Task: estimate the r²SCAN-D4//ωB97X-D3(BJ) result for the gas-phase dissociative ionization e⁻ + dioxane → C4H7O2⁺ (SMILES [CH]1COCCO1) + H + 2 e⁻ (parent molecule: 1,4-dioxane).
Answer: 0 K thermochemical limit for the reaction 10.37 eV

Task: estimate the CCSD(T)//ωB97X-D3(BJ) result for the gas-phase dissociative electron attachment e⁻ + SiH3SiH → SiH⁻ + SiH3 (remark: not checked against measurements).
Answer: 0 K thermochemical limit for the reaction 1.37 eV